Computed values

ZnCd3As4P4 (P1) by DFT (LDA) -> mean electron effective mass 0.23 electron masses
RbAlTe2 (C2/c) by DFT (LDA) -> mean electron effective mass 0.69 electron masses
NaLiCs2S2 (C2/m) by DFT (r2SCAN) -> mean electron effective mass 0.34 electron masses
K2MnCl5Br (I4mm) by SCAN+rVV10 -> mean electron effective mass 0.85 electron masses
Cu2CdSiSe2Te2 (C2) by SCAN+rVV10 -> mean electron effective mass 0.09 electron masses
Cu2InGaTe4 (I-42m) by hybrid DFT (HSE06) -> mean electron effective mass 0.08 electron masses
CsScS2 (R-3m) by DFT (PBEsol) -> mean electron effective mass 0.50 electron masses
Mg4BiAsN6 (Cm) by DFT (r2SCAN) -> mean electron effective mass 0.29 electron masses
KSnH (P21/m) by DFT (PBEsol) -> mean electron effective mass 0.13 electron masses
Cu2TiTe3 (Imm2) by optPBE-vdW (remark: doubtful: the gap is so narrow that the bands may be inverted) -> mean electron effective mass 0.78 electron masses
YGe2TaO8 (I-4m2) by DFT (r2SCAN) -> mean electron effective mass 1.78 electron masses
Sb2S2Te (C2/m) by rev-vdW-DF2 -> mean electron effective mass 0.17 electron masses